Computed values

* non-crystalline HfO2 carrying 6.7 OH per nm² of surface, surface Hf atom (bonded to 5 O, and to O and Cl of the adsorbate; 3.0 Å below the adsorbate-free surface's top heavy atom) beside reacted SOCl2 (split into ClO2S (with O from the slab, on Hf) and Cl (on Hf)), coverage 0.84 per nm²: PBEsol ΔSCF on r2SCAN+rVV10 geometries (remark: its lab check passed, but had no case like this; one small patch, and a learned potential made the glass; its calibration, in a metal, may not carry over; other products may be lower; less sure for a transition metal in a compound) Hf 4f7/2 binding energy (referenced to the vacuum level of the adsorbate-free surface, calibrated to one measured line) 20.70 eV